Calculated properties

We ran r²SCAN+rVV10 on Hg(NH2)Cl (Pmma) (at a temperature of 300 K) and found that its frequency below which phonons contribute 50% of κL in 100 nm grains is 58 1/cm.